First-principles data

| Formula | Case | Theory | Remark | Result |
|---|---|---|---|---|
| bilayer of H-WSTe (S-W-Te from the bottom) on WSe2 midway between AbA BaB and AbA CbC stacking | stacking written from the bottom layer up, anion sites capitalized, lattice mismatch fully accommodated by strain | rev-vdW-DF2 in Quantum ESPRESSO on VASP's geometries | not checked against measurements; sensitive to the choice of valence shells | ΔE relative to AbA BaB stacking 18.92 meV per unit cell |
| bilayer of WSSe (Se-W-S from the bottom) on MoSSe (S-Mo-Se from the bottom) in AbA AcA stacking | stacking written from the bottom layer up, anion sites capitalized, lattice mismatch fully accommodated by strain | HSE06-D3(BJ) on r²SCAN+rVV10 geometries | not checked against measurements; sensitive to the layer spacing, which this method didn't relax | ΔE relative to AbA BaB stacking 129.65 meV per unit cell |
| bilayer of H-MoSTe (Te-Mo-S from the bottom) on MoSe2 with its upper layer shifted 7/12 of the cell's long diagonal from AbA AcA stacking | sites lettered from the bottom, anions in capitals, strained to a common lattice, AbA BaB is at 1/3 | r²SCAN+rVV10 | not checked against measurements | ΔE relative to AbA BaB stacking 32.97 meV per unit cell; spacing of the atomic planes bounding the van der Waals gap 3.624 Å; electrostatic potential of the top vacuum region relative to the bottom one -1387.3 mV |
| bilayer of H-WSTe (Te-W-S from the bottom) on MoSe2 in AbA AcA stacking | stacking written from the bottom layer up, anion sites capitalized, lattice mismatch fully accommodated by strain | optB86b-vdW | not checked against measurements; sensitive to the choice of valence shells | ΔE relative to AbA BaB stacking 81.63 meV per unit cell; spacing of the atomic planes bounding the van der Waals gap 3.921 Å |
| an antiparallel bilayer of MoSe2 on WSe2 in AbA AcA stacking | sites lettered from the bottom, anions in capitals, strained to a common lattice | optB86b-vdW | not checked against measurements; sensitive to the choice of valence shells | ΔE relative to AbA BaB stacking 73.73 meV per unit cell; spacing of the atomic planes bounding the van der Waals gap 3.765 Å |
| bilayer of WSSe (Se-W-S from the bottom) on WSSe (S-W-Se from the bottom) in AbA CbC stacking | stacking written from the bottom layer up, anion sites capitalized | rev-vdW-DF2 | not checked against measurements; sensitive to the choice of valence shells | ΔE relative to AbA BaB stacking 30.80 meV per unit cell; spacing of the atomic planes bounding the van der Waals gap 3.363 Å |
| bilayer of WSSe (S-W-Se from the bottom) on MoSe2 midway between AbA BaB and AbA CbC stacking | stacking written from the bottom layer up, anion sites capitalized, lattice mismatch fully accommodated by strain | r²SCAN+rVV10 | not checked against measurements | ΔE relative to AbA BaB stacking 20.63 meV per unit cell; spacing of the atomic planes bounding the van der Waals gap 3.314 Å; electrostatic potential of the top vacuum region relative to the bottom one 667.5 mV |
| antiparallel bilayer of WS2 on MoS2 midway between AbA BaB and AbA CbC stacking | stacking written from the bottom layer up, anion sites capitalized, lattice mismatch fully accommodated by strain | DFT (LDA) | not checked against measurements | ΔE relative to AbA BaB stacking 27.47 meV per unit cell; spacing of the atomic planes bounding the van der Waals gap 3.100 Å; electrostatic potential of the top vacuum region relative to the bottom one 33.9 mV |
| MoSSe/MoSe2 van der Waals bilayer (AbA CbC, upper layer ordered Se-Mo-S from the interface) | stacking written from the bottom layer up, anion sites capitalized, lattice mismatch fully accommodated by strain | DFT (LDA) | not checked against measurements | ΔE relative to AbA BaB stacking 38.01 meV per unit cell; spacing of the atomic planes bounding the van der Waals gap 3.243 Å; electrostatic potential of the top vacuum region relative to the bottom one -704.6 mV; interlayer shear mode of rigid layers 11.0 1/cm; ω_LBM (rigid layers) 25.7 1/cm |
| bilayer of WSSe (S-W-Se from the bottom) on WSe2 with its upper layer shifted 7/12 of the cell's long diagonal from AbA AcA stacking | sites lettered from the bottom, anions in capitals, strained to a common lattice, AbA BaB is at 1/3 | r²SCAN+rVV10 | not checked against measurements | ΔE relative to AbA BaB stacking 22.12 meV per unit cell; spacing of the atomic planes bounding the van der Waals gap 3.309 Å; electrostatic potential of the top vacuum region relative to the bottom one 640.7 mV |
| antiparallel bilayer of H-MoTe2 with its upper layer shifted 5/12 of the cell's long diagonal from AbA AcA stacking | sites lettered from the bottom, anions in capitals, AbA BaB is at 1/3 | r²SCAN+rVV10 | not checked against measurements | ΔE relative to AbA BaB stacking 15.32 meV per unit cell; spacing of the atomic planes bounding the van der Waals gap 3.614 Å |
| an antiparallel bilayer of MoSe2 in AbA AcA stacking | sites lettered from the bottom, anions in capitals | rev-vdW-DF2 | not checked against measurements; sensitive to the choice of valence shells | ΔE relative to AbA BaB stacking 76.08 meV per unit cell; spacing of the atomic planes bounding the van der Waals gap 3.749 Å |
| antiparallel bilayer of WS2 in AbA CbC stacking | stacking written from the bottom layer up, anion sites capitalized | rev-vdW-DF2 | not checked against measurements; sensitive to the choice of valence shells | ΔE relative to AbA BaB stacking 19.07 meV per unit cell; spacing of the atomic planes bounding the van der Waals gap 3.132 Å |
| antiparallel bilayer of MoS2 with its upper layer shifted 5/6 of the cell's long diagonal from AbA AcA stacking | sites lettered from the bottom, anions in capitals, AbA BaB is at 1/3 | r²SCAN+rVV10 | not checked against measurements | ΔE relative to AbA BaB stacking 46.18 meV per unit cell; spacing of the atomic planes bounding the van der Waals gap 3.463 Å |
| bilayer of MoSSe (S-Mo-Se from the bottom) on MoSSe (Se-Mo-S from the bottom) in AbA AcA stacking | stacking written from the bottom layer up, anion sites capitalized | rev-vdW-DF2 | not checked against measurements; sensitive to the choice of valence shells | ΔE relative to AbA BaB stacking 71.68 meV per unit cell; spacing of the atomic planes bounding the van der Waals gap 3.589 Å |
| antiparallel bilayer of WSe2 in AbA CbC stacking | stacking written from the bottom layer up, anion sites capitalized | rev-vdW-DF2 | not checked against measurements; sensitive to the choice of valence shells | ΔE relative to AbA BaB stacking 26.51 meV per unit cell; spacing of the atomic planes bounding the van der Waals gap 3.292 Å |
| antiparallel bilayer of H-WTe2 on H-MoTe2 in AbA CbC stacking | stacking written from the bottom layer up, anion sites capitalized, lattice mismatch fully accommodated by strain | DFT (LDA) | not checked against measurements | ΔE relative to AbA BaB stacking 63.78 meV per unit cell; spacing of the atomic planes bounding the van der Waals gap 3.579 Å; electrostatic potential of the top vacuum region relative to the bottom one 42.1 mV; interlayer shear mode of rigid layers 8.0 1/cm; ω_LBM (rigid layers) 19.3 1/cm |